* AlHgTeI in P3m1: r²SCAN+rVV10 volume 35.5 Å³/atom
* Ti₂Ge in I4/mcm: r2SCAN meta-GGA volume 16.1 Å³/atom
* Ni₉YSr₂ in R3̄m: r2SCAN meta-GGA volume 14.9 Å³/atom
* HgTbKBr₆ in P3̄1c: r²SCAN+rVV10 volume 34.7 Å³/atom